First-principles data

Formula & Symmetry & System & Method & Result \\
\hline
Fe$_2$In & P$\bar{3}$m1, trigonal & - & PBEsol+DMFT & largest lasting moment of a d shell in the paramagnet 2.040 μB; largest instantaneous moment of a d shell 2.438 μB \\
LaFeGe$_3$ & I4mm, tetragonal & - & r2SCAN & density of states within about 0.4 eV of the Fermi level 0.476 states/eV per atom \\
RbScSeS & Pm, monoclinic & superlattice, 3/3 stacking & HSE06 & volume 26.0 Å³ per atom \\
AlB2-type YB$_2$ & - & - & PBEsol & bulk modulus 173 GPa \\